tetragonal Fr<sub>2</sub>GeCl<sub>4</sub> [I4/mmm] by HSE06 -> theoretical minimum direct energy gap 2.20 eV, theoretical band gap in the presence of spin-orbit coupling 2.14 eV, theoretical E<sub>g</sub>^dir (with SOC) 2.14 eV
monoclinic CsRbSiSe<sub>3</sub> [C2/m] by r²SCAN+rVV10 -> theoretical minimum direct energy gap 2.64 eV
monoclinic KScP<sub>2</sub>O<sub>7</sub> (potassium scandium diphosphate) [P2<sub>1</sub>/c] by HSE06 -> theoretical minimum direct energy gap 7.13 eV, theoretical band gap in the presence of spin-orbit coupling 7.11 eV
Rb2NaScF6 [Fm-3m] by HSE06 -> theoretical minimum direct energy gap 9.38 eV, theoretical band gap in the presence of spin-orbit coupling 9.36 eV